Calculated properties

| formula | space group | system | functional | defect bond length d_H-Hf (shortest) [Å] |
|---|---|---|---|---|
| orthorhombic hafnium oxide HfO$_2$ | #29 | H-La pair (H$_{\mathrm{i}}$–La$_{\mathrm{Hf}}$), C1-symmetric defect with net charge -2 | RPBE at r2SCAN's lattice | 2.016 |